Simulation summary

crystal, case, theory, remark, result
a-In-Ga-Zn-O (In:Ga:Zn = 10:1:1) containing an O_i defect, "at a site where it rests at charge 0 as a peroxide ion, with O bonded to In at 2.13 Å, In at 2.20 Å, and O bonded to In at 2.14 Å, In at 2.29 Å, In at 2.47 Å", HSE06, "a learned potential made the glass; not checked against measurements, and a related check on crystals missed; a single hole may be bound too weakly; one site in one model", effective correlation energy U -0.10 eV
a-InGaZnO (In:Ga:Zn = 3:1:1), "Zn atom (bonded to 4 O; 2.75 Å from the defect) at an O vacancy (charge 0; the missing O was bonded to 2 In and 1 Zn; nearest metals In at 1.3 Å, In at 2.2 Å, Zn at 2.8 Å, Ga at 3.2 Å and In at 3.5 Å)", r²SCAN, such values missed their lab check; a learned potential made the glass; includes a lasting rearrangement of the glass, quadrupole coupling C_Q of ⁶⁷Zn -27.4 MHz; field-gradient asymmetry η 0.24